Computed values

## Ag2Pd7Ca3 (R-3m)
DFT-r2SCAN results
electric field gradient Vzz at Ag: -11.0 ×10²¹ V/m²
EFG asymmetry parameter η at the Ag site: 0.00

## BaCoSe2O8 (R-3)
DFT-HSE06 results
magnitude of the largest Co magnetic moment within atomic spheres: 2.66 Bohr magnetons

## Zr2La (Cmcm)
DFT-r2SCAN results
atomic volume: 27.7 Å³/atom

## Au3Cu2Pt2 (P-1)
DFT-r2SCAN results
elastic stiffness constant C45: 10.8 GPa
elastic stiffness constant C46: 6.5 GPa
elastic stiffness constant C56: 4.1 GPa

## C14H24O2 (P2_1)
r2SCAN+rVV10 shifted to the HSE06 gap results
E_onset (direct absorption, α = 1/μm): 5.58 eV
calculated absorption edge offset above Eg: 0.05 eV
E_onset (direct absorption, α = 10/μm): 7.60 eV
direct absorption coefficient at 589 nm: 0.00 per μm
ideal PCE at 0.5 μm absorber thickness (direct transitions only): 0.0 %

## MgCu6Ge2 (P4/mmm)
DFT-HSE06 results
calculated band gap Eg: 0.00 eV

## Sn4Pt3NiCa2 (P-4m2)
DFT-r2SCAN results
atomic volume: 21.8 Å³/atom

## RuAgRb2Br6 (C2/m)
DFT-HSE06 results
calculated Eg (direct): 1.83 eV

## MgSrF4 (I4_1/a)
DFT-r2SCAN results
DOS effective mass md* of the conduction band: 0.54 m0
effective density of states for electrons at room temperature: 9.9e+18 cm⁻³
energy separation to the next conduction band: 2.45 eV
hole effective mass mh*: 13 m0
density of states effective mass of holes: 25 m0
effective density of states for holes at room temperature: 3.1e+21 cm⁻³

## PuYLi2F8 (I-4)
r2SCAN shifted to the HSE06 gap results
static refractive index n(0): 1.50
optical dielectric constant: 2.25
index of refraction at 589 nm: 1.51
Δn (long-wavelength limit): 0.020
optical anisotropy Δn (589 nm): 0.021
Abbe coefficient: 91

## Co5Sr6O15 (C2)
r2SCAN+U results
modulus of elasticity in shear: 59.6 GPa
modulus of elasticity: 152 GPa
Poisson coefficient: 0.28
mass per unit volume: 5.39 g/cc
bulk modulus (K): 112 GPa
universal anisotropy index A^U: 0.49

## FeV2Ti (Immm)
DFT-r2SCAN results
free-carrier plasma energy without interband screening: 5.08 eV
lowest of the three principal unscreened plasma energies: 4.14 eV
lowest plasmon energy ħω_pl: 12.31 eV
solar absorptivity of the opaque material: 38 %
luminous transmittance of a 10 nm thick film: 11 %
hyperbolic bandwidth: 0.00 eV

## VO2(M1)
r2SCAN+U shifted to the HSE06 gap results
refractive index at 589 nm at 49° to the c axis: 2.93
refractive index n at 27° from [100] (λ = 589 nm): 3.17
n (E ∥ b, λ = 589 nm): 3.25
experiment: refractive index 2.51 (at 630 nm)

## Ru3Mn8Mo (P3m1)
DFT-r2SCAN results
plasma energy ħω_p: 1.57 eV
rms electron group velocity at EF: 1.24 ×10⁵ m/s
ρ0λ product: 28.0 ×10⁻¹⁶ Ω m²
ħω_p,min: 1.07 eV
ħω_p (max): 1.77 eV
ρλ along the most favorable axis: 22.6 ×10⁻¹⁶ Ω m²

## CuK2F4 (I4/mmm)
r2SCAN+U results
energy above hull (E_hull): 10 meV atom⁻¹
mass per unit volume: 3.36 g/cc
experiment: density 3.29 g/cm³

## Al2Cu3PdHf2 (P3m1)
DFT-r2SCAN results
electronic density of states at the Fermi level N(EF): 0.30 per eV per atom